{"compound": "Ga₂S₂Se (100) surface", "space_group": "Imm2, #44", "system": "7.5 Å thin film", "method": "DFT (PBE)", "E_vac − E_VBM [eV]": 6.16}
{"compound": "WS₃ (tungsten sulfide)", "space_group": "P4/ncc, #130", "system": "nanosheet, 2-layer slab", "method": "DFT-LDA", "E_vac − E_VBM [eV]": 6.02}
{"compound": "In5GaTe4Se2", "system": "sheet", "method": "PBE+rVV10L", "E_vac − E_VBM [eV]": 5.51}
{"compound": "Cd₂ZnS₂Se (100) surface", "space_group": "I4̄m2, #119", "system": "8.1 Å thin film", "method": "PBEsol+D3", "E_vac − E_VBM [eV]": 5.78}
{"compound": "InGaAlAs₃ (indium gallium aluminum arsenide)", "space_group": "P3m1, #156", "system": "(112̄0) surface plane, 6.1 Å thin film", "method": "HSE06@PBE", "E_vac − E_VBM [eV]": 5.47}
{"compound": "InCr₃O₄Cl₄", "space_group": "Pmm2, #25", "system": "nanosheet, 1-layer-thick film", "method": "rVV10", "remark": "doubtful", "E_vac − E_VBM [eV]": 5.76}
{"compound": "HfSnMoS6", "system": "sheet", "method": "DFT (PBEsol)", "E_vac − E_VBM [eV]": 5.77}
{"compound": "ordered In₀.₅Al₀.₅Sb (112̄0) surface", "space_group": "R3m, #160", "system": "6.7 Å thin film", "method": "MS2", "E_vac − E_VBM [eV]": 4.91}
{"compound": "Ga4Al2Sb3As3", "space_group": "Cm", "system": "(010) surface, 6.3 Å film", "method": "DFT (PBEsol)", "E_vac − E_VBM [eV]": 4.86}
{"compound": "ordered Mg₀.₅Zn₀.₅Cl₂", "space_group": "C2/m, #12", "system": "nanosheet, 2-layer slab", "method": "PBE+D3(BJ)", "E_vac − E_VBM [eV]": 7.87}
{"compound": "ordered BiSbSe₀.₅S₁.₅Te", "space_group": "Pm, #6", "system": "nanosheet, 1-layer-thick film", "method": "PBE+D3(BJ)", "remark": "doubtful", "E_vac − E_VBM [eV]": 5.71}
{"compound": "GaAlN2", "space_group": "P4/mmm", "system": "(110) surface, 12.4 Å film", "method": "PBE+D3(BJ)", "E_vac − E_VBM [eV]": 4.31}
{"compound": "ThSiO₄ (110) surface", "space_group": "I4₁/amd, #141", "system": "12.6 Å thin film", "method": "DFT (PBEsol)", "E_vac − E_VBM [eV]": 7.08}
{"compound": "tetragonal YPO₄ (110) surface", "system": "9.7 Å thin film", "method": "DFT (PBEsol)", "E_vac − E_VBM [eV]": 7.42}
{"compound": "Li2VO2F", "space_group": "C2/m", "system": "(110) surface, 7.9 Å film", "method": "DFT (PBEsol)", "E_vac − E_VBM [eV]": 3.14}
{"compound": "CuCl", "system": "(110) film, about 9 Å thick", "method": "MS2", "E_vac − E_VBM [eV]": 5.22}